## the gas-phase dissociation WPhCl5 → WPhCl4 + Cl
r2SCAN-D4//ωB97X-D3(BJ) results
remark: not checked against measurements
BDE(0 K): 2.10 eV